Computed values

* amorphous SiO2 with 4.1 OH per nm², band of the torsion of OH bonded to Si (mixed with the rock of CH2 bonded to C and N; the higher in wavenumber of 2 such; one mode per cell) at the reacting site after the step O-H* + SiMe3(NC4H8) → O-SiMe2(NC4H8)* + CH4, 1.5 nm² cell: r2SCAN+rVV10 (remark: not checked against measurements; one small patch, and a learned potential made the glass; the product may have lower forms) infrared intensity per cell for polarization perpendicular to the surface 15 km/mol